HSE12s run on ScZrN2 (space group P4/mmm), W substituting for Sc, 10% W finished: density of states within about 0.4 eV of the Fermi energy = 0.190 states/eV per atom
GGA-PBEsol run on TaVCrC2 (space group R3m, #160) finished: E_form = -0.4 eV atom⁻¹
GGA-PBEsol run on Ag2CuAl5 (space group Cmmm, #65) finished: mean atomic volume = 16 Å³/atom
r²SCAN run on CaPt2Ga2, thin film exposing the (100) face, ~8 Å thick, indexed on the ordered crystal's axes finished: density of states within about 0.2 eV of the Fermi energy = 0.402 states/eV per atom
rev-vdW-DF2 run on Pt2CuAl (space group P4/mmm, #123), Ga incorporated on the Cu sublattice, 1 out of 8 (remark: doubtful: it includes the strain energy of another functional's geometry) finished: substitution energy E_sub = -0.4 eV
r²SCAN run on Mg3PtPd2Zn3 (space group P-62m, #189), neutral O interstitial, 27-atom supercell, referenced to the pure elements finished: formation enthalpy = -2.5 eV
rev-vdW-DF2 run on Ti4Mo (space group P2_1/m, #11) finished: computed band gap = 0.0 eV
optB88-vdW run on MgNbPt2(110) surface (space group P4/mmm, #123), 4.0 Å thick finished: density of states within about 0.2 eV of the Fermi energy = 0.826 states/eV per atom
GGA-PBEsol run on MgCdS2, thin film exposing the (010) face, approx. thickness 13 Å, Hg instead of the outermost Mg finished: ⟨dNN⟩ = 2.628 angstrom, thickness excluding van der Waals radii = 10.85 angstrom, shortest interatomic distance between a substituted site and the remainder of the film = 2.648 angstrom
HSEsol run on CuBi3O6(110) surface (space group P2/m, #10), 9.5 Å thick (remark: doubtful: it includes the strain energy of another functional's geometry) finished: specific surface energy = 0.4 J m-2
HSE06 run on Nb3In (space group P4/mmm, #123), neutral Nb-on-In antisite defect, supercell size: 32 atoms, chemical potential limit: Nb-rich (remark: doubtful: it includes the strain energy of another functional's geometry) finished: formation enthalpy = 0.3 eV
r²SCAN run on Tl2Se5(110) surface (space group C2/m, #12), 12.3 Å thick (remark: doubtful: this method may have relaxed the cell to another structure than the given one) finished: electron affinity = 3.6 eV
GGA-PBEsol run on Fe2PVO7, thin film exposing the (010) face, t_film ≈ 8 Å, surface ∥ parent {11-20}_hex, Se replacing the outermost O finished: computed band gap = 0.0 eV
HSE06 run on NiAgAl3(11-20) surface (space group R3m, #160), 4.2 Å thick finished: computed band gap = 0.0 eV
GGA-PBEsol run on ScCoPdAl (space group F-43m, #216) (remark: without LO-TO splitting) finished: ω_max(Γ) = 297 cm⁻¹
PBEsol+DMFT run on LaFe2Si (space group R3m) finished: largest screened d-shell local moment in the paramagnetic phase = 1.334 Bohr magnetons, maximum short-time (τ = 0) d-shell moment = 2.154 Bohr magnetons
vdW-DF3-opt2 run on AgGa6 (space group P4/mmm, #123), Al incorporated on the Ga sublattice (12-fold site), 1 out of 24 (remark: doubtful: it includes the strain energy of another functional's geometry) finished: substitution energy E_sub = -0.1 eV
r²SCAN run on Rb2BaSn2Se4 (space group C2/m, #12) finished: me* = 0.32 mₑ
HSE06 run on MgLa14Bi (space group P4/mmm), neutral La interstitial, 32-atom cell finished: density of states within about 0.4 eV of the Fermi energy = 1.033 states/eV per atom
SevenNet-l3i5 (machine-learned potential) run on VFePtPd (space group I-4m2, #119) finished: mean atomic volume = 14 Å³/atom
r2SCAN+D4 run on Mg2AgAuIn2Te6 (space group P1) (remark: doubtful: it includes the strain energy of another functional's geometry) finished: E_form = -0.5 eV atom⁻¹
HSE06 run on Eu2CN2Cl2(100) surface (space group C2/m, #12), 14.2 Å thick (remark: doubtful: it includes the strain energy of another functional's geometry) finished: specific surface energy = 0.7 J m-2
HISS run on lithium orthoniobate(010) surface (space group Pmn2_1, #31), 11.2 Å thick finished: VBM depth below vacuum = 8.1 eV
r²SCAN run on L21 MnRu2Ga (remark: not the ground state) finished: density of states within about 0.2 eV of the Fermi energy = 0.425 states/eV per atom, Fermi velocity averaged over the Fermi surface = 3.706 10⁵ m/s, spin polarisation near the Fermi level = 69.82 %, largest on-site spin moment = 3.053 Bohr magnetons